Crystal, Symmetry, Case, Functional, Geometry-optimised interlayer separation (layers 1 and 2 from the top) [angstrom], Geometry-optimised interlayer separation (layers 2 and 3 from the top) [angstrom], Geometry-optimised interlayer separation (layers 3 and 4 from the top) [angstrom]
cubic platinum dialuminide (PtAl2), #225, "free-standing (110) slab, 1.25 nm thick,, 6-layer slab", r2SCAN, 1.991, 2.083, 2.089